Simulation summary

formula, symmetry, case, theory, ΔE_O* (HSE06) [eV]
Y2B4C, Pbam, (001) surface, the study of adsorption in HSE06 (starting from r²SCAN's structures), -3.073